Calculated properties

Calculations on HfMo2Be9 in R-3m with r2SCAN yield a formation energy of -0.31 eV per atom.
Calculations on Cs3PbCd2Cl9 in P-3m1, No. 164 with r2SCAN+rVV10 yield a formation energy of -1.85 eV per atom.
Calculations on Zr3Ru4Sn in R-3m, No. 166 with r2SCAN yield a formation energy of -0.69 eV per atom.
With r2SCAN, we obtain for Mg6Rh5In in Immm, No. 71 a formation energy of -0.49 eV per atom.
Calculations on Y2MgCu3Ga4 in P-4m2, No. 115 with r2SCAN yield a formation energy of -0.46 eV per atom.
With r2SCAN, we obtain for Tl3PuF7 in Cm a formation energy of -2.83 eV per atom.
Calculations on Ce3Pd6Sb5 in Pmmn, No. 59 with r2SCAN yield a formation energy of -0.95 eV per atom.
Calculations on Rh4SnSb3 in Pm, No. 6 with r2SCAN yield a formation energy of -0.55 eV per atom.
Calculations on C10H8N2OS2 in P-1, No. 2 with r2SCAN+rVV10 yield a formation energy of 0.00 eV per atom.
Calculations on PdAg2Au3 in Fddd with r2SCAN yield a formation energy of -0.09 eV per atom.
Calculations on C10H10FN2O2V in C2/c, No. 15 with r2SCAN+rVV10 yield a formation energy of -0.42 eV per atom.
Calculations on PoCl3F in C2/m, No. 12 with r2SCAN+rVV10 yield a formation energy of -1.22 eV per atom.